DFT results

According to r²SCAN-L, a neutral missing Ir atom (v$_{\mathrm{Ir}}$) (site 2 of 3) in ordered YIr$_{2}$Ge$_{0.5}$Si$_{1.5}$ in No. 115 (30-atom cell, μ$_{i}$ = μ$_{i}$(pure element)) (remark: doubtful: it includes the strain energy of another functional's geometry) has a defect formation energy of 2.27 eV. According to GGA-PBEsol, a neutral missing Pd atom (v$_{\mathrm{Pd}}$) (6-fold site) in As$_{2}$Pd$_{7}$Te$_{2}$Zn in No. 139 (24-atom cell, μ$_{i}$ = μ$_{i}$(pure element)) (remark: doubtful) has a defect formation energy of 1.75 eV. According to GGA-PBEsol, the LaMgNO (100) surface in No. 29 (11.4 Å slab) has a calculated band gap of 1.57 eV. According to rVV10, a neutral Li-on-Mn antisite in LiZrMn2Se6 in P-3m1 (30-atom cell, from the pure elements) has a defect formation energy of -0.61 eV.